{"compound": "a-SiO₂ with a surface OH coverage of 4.1 per nm²", "system": "reaction [C6H5O]* + Ru(tmm)(CO)3 → [C6H5O]Ru(tmm)(CO)2* + CO (Ru(tmm)(CO)3 = tricarbonyl(trimethylenemethane)ruthenium) at a full inhibitor layer of phenol (bound by phenol + OH* → C6H5O* + H2O; 4.1 per nm²), less one molecule per cell,, 1.45 nm² surface unit cell", "method": "HSE06-D3(BJ)//r2SCAN+rVV10", "remark": "not checked against measurements; one patch of a glass that a learned potential made; the slab has a lower form", "reaction energy (from the separated reactants to the adsorbed products) [eV]": 1.77, "reaction energy (from the separated reactants to the separated products) [eV]": 1.93}
{"compound": "aminated monoclinic HfO₂(001) surface with 3.8 NH₂ and 3.8 OH groups per nm² (all in bridging sites)", "system": "reaction N-H* + Hf(NMe2)4 → N-Hf(NMe2)3* + HNMe2 (Hf(NMe2)4 = tetrakis(dimethylamido)hafnium), 1.06 nm² surface unit cell", "method": "ωB97M-V//r2SCAN+rVV10", "remark": "not checked against measurements; the slab has a lower form", "reaction energy (from the separated reactants to the adsorbed products) [eV]": -1.90, "reaction energy (from the separated reactants to the separated products) [eV]": -1.29, "reaction energy (from the separated reactants to the separated products, with the surface annealed) [eV]": -1.56, "desorption energy of the gaseous product [eV]": 0.60}
{"compound": "ruthenium (0001) with 100% of its fcc hollows filled by adsorbed H", "system": "reaction RuCp2 → Ru(C5H5)* + C5H5* (RuCp2 = bis(cyclopentadienyl)ruthenium), 1.01 nm² surface unit cell", "method": "optB88-vdW//r2SCAN+rVV10", "remark": "not checked against measurements", "reaction energy (from the separated reactants to the adsorbed products, with the surface annealed) [eV]": 0.11}
{"compound": "bare W(110)", "system": "reaction [C4H9S]* + SiH2I2 → I* + [C4H9S]SiH2I* at a full inhibitor layer of butanethiol (bound by BuSH → C4H9S* + ½ H2; 6.1 per nm²), less one molecule per cell,, 1.48 nm² cell", "method": "rev-vdW-DF2//r2SCAN+rVV10", "remark": "not checked against measurements; a product has no bond to the surface, and might desorb; other bonds change too; the reference layer relaxed to a lower form", "reaction energy (from the separated reactants to the adsorbed products) [eV]": -2.50, "reaction energy (from the separated reactants to the separated products) [eV]": 0.55}